{"formula": "Ga7AlN6P2", "sg": "Cm, monoclinic", "case": "Al_Ga (q = 0) (site 6 of 7), 32-atom cell, μ_i = μ_i(pure element)", "xc": "PBEsol", "formation enthalpy [eV]": -1.05}
{"formula": "CaY2In9", "sg": "P4/mmm, tetragonal", "case": "V_In (q = 0) (site 2 of 4), 24-atom cell, μ_i = μ_i(pure element)", "xc": "HSE06", "remark": "doubtful: it includes the strain energy of another functional's geometry", "formation enthalpy [eV]": 1.16}
{"formula": "Mg4Rh2AuCu", "sg": "R-3m, rhombohedral", "case": "V_Mg (q = 0) (14-fold site), 32-atom cell, μ_i = μ_i(pure element)", "xc": "MACE-MPA-0 (machine-learned potential)", "formation enthalpy [eV]": 2.44}
{"formula": "LiHg2AlSe4", "sg": "I-4, tetragonal", "case": "Hg_Li (q = 0), 40-atom cell, μ_i = μ_i(pure element)", "xc": "TM", "remark": "doubtful: it includes the strain energy of another functional's geometry", "formation enthalpy [eV]": 2.82}
{"formula": "HfTaTi2Se8", "sg": "Cm, monoclinic", "case": "H_i (q = 0), 36-atom cell, μ_i = μ_i(pure element)", "xc": "BEEF-vdW", "remark": "doubtful: it includes the strain energy of another functional's geometry", "formation enthalpy [eV]": 1.09}
{"formula": "Pt3Sn2", "sg": "Cmcm, orthorhombic", "case": "V_Pt (q = 0) (9-fold site), Pt-rich case, periodic cell with 30 atoms", "xc": "PET-OMAD-S (machine-learned potential)", "formation enthalpy [eV]": 0.90}
{"formula": "MgTiIrRh", "sg": "F-43m, cubic", "case": "Ir_Mg (q = 0), 32-atom cell, μ_i = μ_i(pure element)", "xc": "PBEsol", "formation enthalpy [eV]": 2.21}
{"formula": "GeSi5", "sg": "P-6m2, hexagonal", "case": "V_Si (q = 0) (site 5 of 5), Si-rich case, periodic cell with 48 atoms", "xc": "BLYP", "remark": "doubtful: it includes the strain energy of another functional's geometry", "formation enthalpy [eV]": 2.41}
{"formula": "V13Pd3", "sg": "Amm2", "case": "neutral V vacancy (site 1 of 7), 32-atom cell, V-rich", "xc": "optB88-vdW", "remark": "doubtful: it includes the strain energy of another functional's geometry", "formation enthalpy [eV]": 2.24}
{"formula": "Pt5Cu6", "sg": "P1, triclinic", "case": "V_Pt (q = 0) (site 2 of 5), Pt-rich case, periodic cell with 33 atoms", "xc": "PET-OMAD-S (machine-learned potential)", "formation enthalpy [eV]": 1.39}
{"formula": "V2AlN", "sg": "P63/mmc, hexagonal", "case": "Vac_Al (q = 0), 32-atom cell, μ_i = μ_i(pure element)", "xc": "r2SCAN+D3(BJ)-ATM", "formation enthalpy [eV]": 2.82}
{"formula": "CaPt3B", "sg": "P-31m, trigonal", "case": "Ar_i (q = 0), 30-atom cell, μ_i = μ_i(pure element)", "xc": "r2SCAN", "remark": "doubtful", "formation enthalpy [eV]": 6.91}
{"formula": "Zr2In", "sg": "P63/mmc", "case": "neutral In vacancy, 36-atom cell, Zr-rich", "xc": "HSE06", "remark": "doubtful: it includes the strain energy of another functional's geometry", "formation enthalpy [eV]": 2.16}
{"formula": "InGa3Al2P6", "sg": "C222, orthorhombic", "case": "Ga_i (q = 0), 24-atom cell, μ_i = μ_i(pure element)", "xc": "SevenNet-0 (machine-learned potential)", "formation enthalpy [eV]": 2.12}
{"formula": "SrCa2YSe4", "sg": "P2/m", "case": "neutral Sr interstitial, 32-atom cell, from the pure elements", "xc": "PET-OMat-S (machine-learned potential)", "formation enthalpy [eV]": 4.22}
{"formula": "IrPd3", "sg": "I4/mmm, tetragonal", "case": "V_Ir (q = 0), Ir-rich case, periodic cell with 32 atoms", "xc": "PBEsol", "formation enthalpy [eV]": 0.65}